RhSi (rhodium silicide) in P213, B20 structure, shear plane (001), shear direction [010], other stress components held at zero by r²SCAN -> interatomic distance of the Rh-Rh neighbours stretched most by the load at 14% strain in shear 3.164 angstrom, interatomic distance of the Rh-Rh neighbours stretched most by the load at 15.7% strain in shear 3.220 angstrom, interatomic distance of the Rh-Rh neighbours stretched most by the load at 17.5% strain in shear 3.295 angstrom, interatomic distance of the Rh-Rh neighbours stretched most by the load at 21% strain in shear 3.512 angstrom
RhAl (rhodium aluminide) in Pm-3m, under uniaxial tension along [100], all other stress components relaxed by r²SCAN -> separation of the neighboring rhodium atoms pulled apart most under tensile loading to 0% strain 2.976 angstrom, separation of the neighboring rhodium atoms pulled apart most under tensile loading to 1% strain 3.006 angstrom, separation of the neighboring rhodium atoms pulled apart most under tensile loading to 2.5% strain 3.051 angstrom, separation of the neighboring rhodium atoms pulled apart most under tensile loading to 5% strain 3.125 angstrom, separation of the neighboring rhodium atoms pulled apart most under tensile loading to 7.5% strain 3.200 angstrom, separation of the neighboring rhodium atoms pulled apart most under tensile loading to 10% strain 3.274 angstrom